Nb on Sc's site in cubic Sc2O3 (space group Ia-3) (on the 8a site with 6 O neighbours at a mean 2.12 Å) was studied in DD-RSH-CAM, where its distance from the Nb atom to its nearest neighbour, O (charge -1) equals 2.25 Å, its displacement of the Nb atom from the lattice site (charge -1) equals 0.00 Å, its distance from the Nb atom to its nearest neighbour, O (charge -2) equals 2.20 Å and its displacement of the Nb atom from the lattice site (charge -2) equals 0.24 Å.